## aqueous species B(C6H5O7)(OH)⁻, tetrahedral, singlet, ligand bound by 1 alcohol O and 2 carboxyl O, protonated at carboxyl O; ligand, in any protonation state: citrate
ωB97M-V/SMD//B3LYP-D4 with no outer waters results
B partial atomic charge (IAO): 0.91 e
IAO charge on the citrate ligand: -1.55 e
partial charge on the hydroxide ligand from intrinsic atomic orbital analysis: -0.36 e
highest IAO charge on any H atom: 0.408 e